Calculations on trigonal Ti2TaSiC4 [P3m1] (-2.4% strain applied along the [0001] axis) with r²SCAN yield a cell volume per atom of 13 Å^3/atom.